Computed values

formula; symmetry; functional; remark; highest Γ-point phonon frequency [cm⁻¹]
Ge3Sn; #166; DFT-PBEsol; without LO-TO splitting; 269